Computed values

formula	symmetry	case	method	remark	result
L10 NiPt	P4/mmm, #123	-	PBEsol+DMFT	-	largest long-lived d-shell local moment in the paramagnetic state 0.331 μB; largest instantaneous d-shell magnetic moment 1.068 μB; quasiparticle mass enhancement 1.635
orthorhombic CuSiSO2	Pmc2_1, #26	4 GPa	PBEsol+DMFT	-	largest long-lived d-shell local moment in the paramagnetic state 0.048 μB; largest instantaneous d-shell magnetic moment 0.407 μB; quasiparticle mass enhancement 1.027
rhombohedral intermetallic NiAuAg2	R3m, #160	-	PBEsol+DMFT	-	largest long-lived d-shell local moment in the paramagnetic state 0.452 μB; largest instantaneous d-shell magnetic moment 1.021 μB; quasiparticle mass enhancement 2.543
tetragonal Mo2H (molybdenum hydride)	I4_1/amd, #141	-	PBEsol+DMFT	-	largest long-lived d-shell local moment in the paramagnetic state 0.071 μB; largest instantaneous d-shell magnetic moment 1.752 μB; quasiparticle mass enhancement 1.126
orthorhombic Cr2FeCo3Ga2C2	Fmmm, #69	-	PBEsol+DMFT	-	largest long-lived d-shell local moment in the paramagnetic state 1.216 μB; largest instantaneous d-shell magnetic moment 2.200 μB; quasiparticle mass enhancement 2.356
trigonal Ti6O (titanium oxide)	P-31m, #162	-	PBEsol+DMFT	-	largest long-lived d-shell local moment in the paramagnetic state 0.075 μB; largest instantaneous d-shell magnetic moment 1.646 μB; quasiparticle mass enhancement 1.239
orthorhombic PtRhB2 (platinum rhodium boride)	F222, #22	-	PBEsol+DMFT	-	largest long-lived d-shell local moment in the paramagnetic state 0.106 μB; largest instantaneous d-shell magnetic moment 1.254 μB; quasiparticle mass enhancement 1.090
orthorhombic CuSiO3	Pmma, #51	+3% axial strain along [010] at fixed cross-section	PBEsol+DMFT	not the ground state	largest long-lived d-shell local moment in the paramagnetic state 0.861 μB; largest instantaneous d-shell magnetic moment 0.939 μB
γ'-MoC	-	12 GPa	PBEsol+DMFT	-	largest long-lived d-shell local moment in the paramagnetic state 0.065 μB; largest instantaneous d-shell magnetic moment 1.721 μB; quasiparticle mass enhancement 1.083
orthorhombic intermetallic RuCu2	Cmcm, #63	-	PBEsol+DMFT	-	largest long-lived d-shell local moment in the paramagnetic state 0.330 μB; largest instantaneous d-shell magnetic moment 1.557 μB; quasiparticle mass enhancement 1.281
monoclinic NbP2 (niobium phosphide)	C2/m, #12	+3.6% axial strain along [010] at fixed cross-section	PBEsol+DMFT	-	largest long-lived d-shell local moment in the paramagnetic state 0.000 μB; largest instantaneous d-shell magnetic moment 1.698 μB; quasiparticle mass enhancement 1.042
cubic intermetallic Nb3W5	Im-3m, #229	-	PBEsol+DMFT	-	largest long-lived d-shell local moment in the paramagnetic state 0.044 μB; largest instantaneous d-shell magnetic moment 1.699 μB; quasiparticle mass enhancement 1.023
tetragonal Ag4TiS4 (silver titanium sulfide)	I-42m, #121	-	PBEsol+DMFT	-	largest long-lived d-shell local moment in the paramagnetic state 0.033 μB; largest instantaneous d-shell magnetic moment 1.518 μB
monoclinic RhTeS2	C2/m, #12	-	PBEsol+DMFT	-	largest long-lived d-shell local moment in the paramagnetic state 0.035 μB; largest instantaneous d-shell magnetic moment 1.174 μB; quasiparticle mass enhancement 1.012
Nb2HfC3	Immm	-	PBEsol+DMFT	-	largest long-lived d-shell local moment in the paramagnetic state 0.000 μB; largest instantaneous d-shell magnetic moment 1.650 μB; quasiparticle mass enhancement 1.044
cubic Sc3FeO (scandium iron oxide)	Pm-3m, #221	-1.5% (111) biaxial strain, out-of-plane dimension fixed	PBEsol+DMFT	-	largest long-lived d-shell local moment in the paramagnetic state 1.710 μB; largest instantaneous d-shell magnetic moment 2.333 μB; quasiparticle mass enhancement 2.993
trigonal intermetallic TiHfAu	P-3m1, #164	-	PBEsol+DMFT	-	largest long-lived d-shell local moment in the paramagnetic state 0.214 μB; largest instantaneous d-shell magnetic moment 1.668 μB; quasiparticle mass enhancement 1.105
trigonal ZrNb2ReS8 (zirconium niobium rhenium sulfide)	P3m1, #156	(0001) plane strained biaxially by +1.6%	PBEsol+DMFT	-	largest long-lived d-shell local moment in the paramagnetic state 0.307 μB; largest instantaneous d-shell magnetic moment 1.702 μB; quasiparticle mass enhancement 1.174
trigonal HfZrVN3 (hafnium zirconium vanadium nitride)	P3m1, #156	-	PBEsol+DMFT	not the ground state	largest long-lived d-shell local moment in the paramagnetic state 1.758 μB; largest instantaneous d-shell magnetic moment 2.324 μB
tetragonal BaFeRhP2 (barium iron rhodium phosphide)	I-4m2, #119	-	PBEsol+DMFT	-	largest long-lived d-shell local moment in the paramagnetic state 0.198 μB; largest instantaneous d-shell magnetic moment 1.753 μB; quasiparticle mass enhancement 1.213
trigonal Ca2MnI6 (calcium manganese iodide)	P-31m, #162	-	PBEsol+DMFT	-	largest long-lived d-shell local moment in the paramagnetic state 4.875 μB; largest instantaneous d-shell magnetic moment 4.888 μB
cubic intermetallic Cr3W5	Im-3m, #229	-	PBEsol+DMFT	-	largest long-lived d-shell local moment in the paramagnetic state 0.096 μB; largest instantaneous d-shell magnetic moment 1.840 μB; quasiparticle mass enhancement 1.148
trigonal VTa3CN3	P3m1, #156	constrained to the VW3CN3 lattice	PBEsol+DMFT	-	largest long-lived d-shell local moment in the paramagnetic state 0.167 μB; largest instantaneous d-shell magnetic moment 1.704 μB; quasiparticle mass enhancement 1.112
tetragonal BaVNiP2 (barium vanadium nickel phosphide)	I-4m2, #119	(110) plane strained biaxially by +0.8%	PBEsol+DMFT	-	largest long-lived d-shell local moment in the paramagnetic state 0.763 μB; largest instantaneous d-shell magnetic moment 1.992 μB; quasiparticle mass enhancement 1.702
NiCu3In2	P-3m1	+2.4% biaxial strain in the (10-10) plane	PBEsol+DMFT	-	largest long-lived d-shell local moment in the paramagnetic state 0.041 μB; largest instantaneous d-shell magnetic moment 0.934 μB; quasiparticle mass enhancement 1.130
orthorhombic HfTaNbC2 (hafnium tantalum niobium carbide)	Imm2, #44	-	PBEsol+DMFT	-	largest long-lived d-shell local moment in the paramagnetic state 0.020 μB; largest instantaneous d-shell magnetic moment 1.675 μB; quasiparticle mass enhancement 1.031
triclinic TaNbC (tantalum niobium carbide)	P-1, #2	-	PBEsol+DMFT	-	largest long-lived d-shell local moment in the paramagnetic state 0.063 μB; largest instantaneous d-shell magnetic moment 1.679 μB; quasiparticle mass enhancement 1.043
TaV2Ru	F-43m	-	PBEsol+DMFT	-	largest long-lived d-shell local moment in the paramagnetic state 0.294 μB; largest instantaneous d-shell magnetic moment 1.882 μB; quasiparticle mass enhancement 1.251
Mn5Ga	Cmmm	-	PBEsol+DMFT	-	largest long-lived d-shell local moment in the paramagnetic state 2.776 μB; largest instantaneous d-shell magnetic moment 3.122 μB
tetragonal intermetallic Ni4Mg2In5Sn	P-42m, #111	-	PBEsol+DMFT	-	largest long-lived d-shell local moment in the paramagnetic state 0.043 μB; largest instantaneous d-shell magnetic moment 0.925 μB; quasiparticle mass enhancement 1.136
tetragonal TiWV2Ge2 (titanium tungsten vanadium germanide)	P4mm, #99	-	PBEsol+DMFT	-	largest long-lived d-shell local moment in the paramagnetic state 0.124 μB; largest instantaneous d-shell magnetic moment 1.815 μB; quasiparticle mass enhancement 1.165
tetragonal intermetallic NiAl4Sn	P4/mmm, #123	-	PBEsol+DMFT	-	largest long-lived d-shell local moment in the paramagnetic state 0.027 μB; largest instantaneous d-shell magnetic moment 0.951 μB; quasiparticle mass enhancement 1.029